CH₂CO on Ir(100) by detailed balance with unit sticking on RPBE//rev-vdW-DF2 (remark: the same calculation in rev-vdW-DF2 missed its lab check on binding energies) -> log10 of the desorption rate constant in s⁻¹ (200 °C) 4.9, log10 of the desorption rate constant in s⁻¹ (300 °C) 7.2, log10 of the desorption rate constant in s⁻¹ (400 °C) 8.8
Ni(CH2CHCH2)Cp adsorbed on Al-terminated NiAl(100) by detailed balance with unit sticking on RPBE//rev-vdW-DF2 (remark: the same calculation in rev-vdW-DF2 missed its lab check on binding energies) -> log10 of the desorption rate constant in s⁻¹ (200 °C) -2.5, log10 of the desorption rate constant in s⁻¹ (300 °C) 1.2, log10 of the desorption rate constant in s⁻¹ (400 °C) 3.7